First-principles data

compound & case & functional & remark & result \\
\hline
hydroxylated α-cristobalite SiO$_2$(101) with 4.9 single silanols per nm² & etch step (*CH2)2(*O)SiF + HF(g) + NH3(g) → (*CH2)(*O)SiF2 + *CH3 + NH3(g) (HF breaking the Si-C back bond, with NH3 as the proton's relay; CH2 in place of two of the site's O neighbours), 1.63 nm^2 surface supercell & RPBE//r²SCAN+rVV10 & r2SCAN+rVV10 missed its lab check on barriers; a higher saddle may lie on the way; the saddle covers only a later part of the step; the saddle covers only part of the step & activation energy of the reverse reaction, measured from the adsorbed products 1.73 eV \\
Cl-terminated Si$_{0.5}$Ge$_{0.5}$(100)-(2×1) with one Cl per dimer atom & etch step (*Ge)GeCl3 → *GeCl + GeCl2(g) (GeCl2 leaving; once the site has reacted with 2 HCl), Ge site (starting bonds Cl 2.15, Cl 2.15, Cl 2.16, Ge 2.49 Å) whose 2.15 Å and 2.49 Å bonds are both broken, cell area 1.22 nm² & rev-vdW-DF2//r²SCAN+rVV10 & r2SCAN+rVV10 missed its lab check on barriers; includes the strain of a crowded layer; may include the relief of strain in an etched pit; one random arrangement of the alloy & activation energy of the reverse reaction starting from the adsorbed products 0.78 eV \\
Si dangling bond with back-bonds to two Si and one Ge near the interface between SiO$_2$ and Si$_{0.75}$Ge$_{0.25}$(110) pseudomorphic to Si & 0.8 Å into the Si0.75Ge0.25 from interface 2, total charge 0, reaction: Si• + H2O → Si-OH + H & r²SCAN+rVV10 & one path at one site in one model; the bonds that change differ from those named; the released atom ends up bonded, not free; not checked against measurements & activation energy of the reverse reaction 0.44 eV \\
near-interface N dangling bond with two N-Si back bonds in a nitrided-SiO$_2$/Si(110) stack & 0.3 Å into the amorphous SiO2 from interface 2, total charge 0, reaction: N-H → bare N + H on a nearby anion & HISS & one path at one site in one model; the end is hardly a minimum; not checked against measurements & activation energy of the reverse reaction 0.05 eV; energy of reaction (final minus initial state) 2.45 eV \\